Computed values

Task: estimate the B3LYP-D4/C-PCM result for the first transition state in the aqueous cleavage of the Ge-Ge bond of Ge(GeH3)(OH)2-GeH3 (a cluster model of germanium) by HF2⁻ (no further explicit waters, etchant at 1 mol/L, associative path; at this point: Ge-F forms).
Answer: Ge(central)–Ge(leaving) bond length 2.438 Å, abs(ν_imag) 89 cm^-1, incipient Ge–F bond length 2.522 Å and entering group–reaction centre–leaving group angle 80 degrees

Task: estimate the r2SCAN (VASP) result for Se on Au's site at the coherent twin boundary on (111) in Au (Fm-3m) (relative to its site in the bulk) (remark: not checked against measurements; a lower structure may be missing).
Answer: E_site at d = 0.0 Å from the fault center (hexagonal layer) -0.045 eV, relative energy of the site with local cubic stacking at a distance of 2.4 Å from the middle of the fault -0.050 eV and relative energy of the site with local cubic stacking at a distance of 4.8 Å from the middle of the fault -0.003 eV

Q: What does G0W0@ωB97X-D3(BJ)//ωB97X-D3(BJ) give for gaseous RuF3(OH) (name: trifluoro(hydroxo)ruthenium) (remark: not checked against measurements; a ground state's spin is unsure)?
A: The negative of the energy of occupied level 1 relative to vacuum, counted from the highest, degenerate levels grouped is 12.1 eV, the negative of the energy of occupied level 2 relative to vacuum, counted from the highest, degenerate levels grouped is 12.4 eV, the negative of the energy of occupied level 3 relative to vacuum, counted from the highest, degenerate levels grouped is 12.9 eV, the negative of the energy of occupied level 4 relative to vacuum, counted from the highest, degenerate levels grouped is 12.9 eV, the negative of the energy of occupied level 5 relative to vacuum, counted from the highest, degenerate levels grouped is 13.1 eV and the negative of the energy of occupied level 6 relative to vacuum, counted from the highest, degenerate levels grouped is 13.3 eV.

Q: What does optB88-vdW//rev-vdW-DF2 give for the reaction Cu(acac)* → Cu* + acac* on Al/Cu-terminated θ-CuAl2(101) (acac: acetylacetonate) (remark: this method puts whole depositions too far uphill)?
A: The ΔE_rxn (species adsorbed separately) is -0.21 eV.

Q: What does RPBE ΔSCF on r2SCAN+rVV10 geometries give for a Sn atom (in ClSn; bonded to Cl, and to Ta of the surface) of reacted SnCl4 (split into Cl2Sn (on Ta) and 2 × Cl (on Ta)) on clean cubic TaN(100) in a distorted geometry (coverage 0.65 per nm²) (remark: not checked against measurements; the thin slab distorts; the surface is metastable, as it has a lower form; the slab is probably too thin, so it may be 0.4 eV off; other products may be lower)?
A: The XPS chemical shift of Sn 3d5/2 vs. Sn bonded to 4 Cl in SnCl₄(g) (adsorbate-free surface work function added) is -5.93 eV.

Q: What does PBEsol on r2SCAN geometries give for interstitial Rh in amorphous Hf₂Si₂O₅N₂ (charge +2, Fermi level at mid-gap, mean over cells' lowest sites) (remark: not checked against measurements; a learned potential made the glass)?
A: The incorporation energy with respect to bulk Rh is 3.08 eV and the E_sol vs. isolated Rh atom is -3.60 eV.

Task: estimate the PBEsol on r2SCAN geometries result for Ti impurity in orthorhombic rhodium monosilicide (Pnma) (rich limits set by the pure elements or spontaneous vacancies, ignoring other compounds) (remark: the same calculation in r2SCAN missed its lab check; this route is in doubt).
Answer: Q (V_Rh mechanism, equilibrium, Rh-rich, from the most stable site) 7.23 eV and activation energy for Rh-vacancy-mediated diffusion at equilibrium under Si-rich conditions, referenced to the most stable site 3.85 eV

Task: estimate the r2SCAN on HSE06 geometries result for the Zn–Zr complex (Zn_Al–Zr_Al) in α-aluminium oxide (R-3c) (charge +1, spin 1/2, about C1 symmetry, nucleus: Zr with 6 O at 1.96 to 2.19 Å, part of the defect, 4.28 Å from the atom with the most spin).
Answer: ⁹¹Zr quadrupole coupling constant CQ -32.8 MHz and ∫(ρ↑ − ρ↓) dV over the atom's Voronoi cell -0.001 electrons

Task: estimate the r2SCAN with HSE06 band edges result for a Ni dopant on a Ti site in tetragonal perovskite barium titanium oxide (in the growth that favours it most, with chemical potentials relative to the elements of -1 eV for Ni and -8.26 eV for Ti) (remark: the perfect host is probably unstable at 0 K; a lower state may be missing; not checked against measurements).
Answer: E_form at the VBM (q = +2) 0.68 eV

Q: What does PBEsol on r2SCAN geometries give for Nb diffusion by exchange with a vacancy in trigonal ditantalum carbide (P-3m1) (on Ta's site, paired with a vacancy of Ta) (remark: not checked against measurements)?
A: The solute–vacancy binding energy (positive = attractive) is 0.07 eV.

Task: estimate the vdW-DF2 result for Ag(111) with adsorbed HBr and no other surface species or termination layer (coverage 0.87 per nm², intact) (remark: the same calculation in r2SCAN+rVV10 missed its lab check).
Answer: adsorption energy, defined as E(adsorbate/surface) − E(surface) − E(free adsorbate) -0.19 eV

Task: estimate the RPBE-D3(0) on r2SCAN+rVV10 geometries result for graphene (free-standing) with a divacancy whose 4 rim atoms are N instead of C, plus one F atom (at the transition state for passing through).
Answer: net spin moment 0.91 μB